Within optB88-vdW//rev-vdW-DF2, the step H2O* + F* → HF* + OH* on Mo(110) with a preadsorbed F coverage of 10.7 nm⁻² (1.12 nm² cell) (remark: not checked against measurements; the layer rearranges into a higher form than its reference, and a lower one may exist; an adsorbed state may be short-lived; the layer has a lower arrangement that the search missed) is found to have an energy of reaction with all species adsorbed separately of 0.27 eV. Within RPBE//rev-vdW-DF2, CH3C* dissociation into CH3* and C* on Ru(10-15) (remark: not checked against measurements) is found to have an energy of reaction with all species adsorbed separately of -0.13 eV.